- gaseous CHFClI, name: chlorofluoroiodomethane: PBE0-D3(BJ)//ωB97X-D3(BJ) vertical IE 9.87 eV, adiabatic ionization energy (AIE) 9.73 eV